Crystal  Symmetry  Functional  D(EF) [per eV per atom]
CsMnUS3  Cmcm  r²SCAN+rVV10  0.21